Compound & Case & Method & Remark & Ionisation energy (polarization's positive face) [eV] & Ionisation energy (polarization's negative face) [eV] & Electron affinity (polarization's positive face) [eV] & Electron affinity (polarization's negative face) [eV] & Calculated band gap (counting any surface states) [eV] \\
\hline
freestanding (101)-oriented ZrO2 thin film 8 cation layers thick, cut from the ferroelectric orthorhombic Pca2_1 phase & polar axis: c, substitution: O → NH, number per face per cell: 3, cell area: 37 Å², face labels: by as-cut polarization & r²SCAN+rVV10 & not checked against measurements; the film left that phase as it relaxed, and what it became depends on the search; sensitive to the arrangement of H; the k-mesh can miss a band edge & 4.65 & 4.65 & 1.08 & 1.08 & 3.57 \\
freestanding (011)-oriented Hf0.5Zr0.5O2 thin film 6 cation layers thick, cut from the ferroelectric orthorhombic Pca2_1 phase & c as the polar axis, Hf and Zr alternating plane by plane, 1 by 2 supercell of area 75 Å² with 1 O²⁻ shifted to its positive face from its negative face & r²SCAN+rVV10 & not checked against measurements; the k-mesh can miss a band edge & 6.22 & 5.93 & 2.26 & 1.97 & 3.96 \\